Crystal, Symmetry, Functional, Remark, Result
rubidium calcium hafnium oxide (Rb2CaHfO4), P2/c, DFT (r2SCAN), without LO-TO splitting, highest phonon wavenumber at q = 0 (without LO–TO splitting) 602 cm^-1
hafnium beryllium silicide (HfBeSi), P63/mmc, DFT (PBEsol), -, volumetric mass density 8.65 g/cc; D(E_F) 0.13 per eV per atom